Compound, System, Theory, Hydrogen–iodine distance for the bond that the reaction forms [Å], Hydrogen-iodine bond order from Mayer analysis for the bond that the reaction forms
transition state for the gas-phase protolysis reaction Ta(OH)2I3 + H2O → Ta(OH)3I2 + HI, "S = 0 pathway, step 2 of 2", ωB97X-D3(BJ), 1.82, 0.68